InMgSc in P-62m, #189 was studied in r2SCAN, where its formation energy equals -0.37 eV per atom.

BrClOSr<sub>2</sub> in C2/m, #12 was studied in r2SCAN+rVV10, where its formation energy equals -2.79 eV per atom.

Au<sub>6</sub>NiZn<sub>3</sub> in P2<sub>1</sub>/m, #11 was studied in r2SCAN, where its formation energy equals -0.12 eV per atom.

C<sub>16</sub>H<sub>13</sub>FN<sub>2</sub>O<sub>6</sub> in P2<sub>1</sub>, #4 was studied in r2SCAN+rVV10, where its formation energy equals -0.34 eV per atom.

AuMgPtY in F-43m, #216 was studied in r2SCAN, where its formation energy equals -0.92 eV per atom.

BaCa<sub>5</sub> in Cm, #8 was studied in r2SCAN, where its formation energy equals 0.01 eV per atom.

Co<sub>3</sub>PtSc<sub>4</sub> in Pmmm, #47 was studied in r2SCAN, where its formation energy equals -0.58 eV per atom.

Within r2SCAN, La<sub>4</sub>Ni<sub>3</sub>RuSi<sub>4</sub> in P-4m2, #115 is found to have a formation energy of -0.74 eV per atom.

Within r2SCAN, GaMg<sub>2</sub>Zn in P4/mmm, #123 is found to have a formation energy of -0.09 eV per atom.

Within r2SCAN, SrLa5Al3 in P63/mcm is found to have a formation energy of -0.26 eV per atom.

NaLiV2O6 in C2/c was studied in r2SCAN, where its formation energy equals -2.52 eV per atom.

Within r2SCAN+rVV10, AsAuLa<sub>2</sub> in Cmcm, #63 is found to have a formation energy of -1.31 eV per atom.